First-principles data

orthorhombic Sr$_4$SbAs in Cmcm, orthorhombic by GAM -> transverse speed of sound in a polycrystal 2.141 km/s, elastic Debye temperature 210.0 K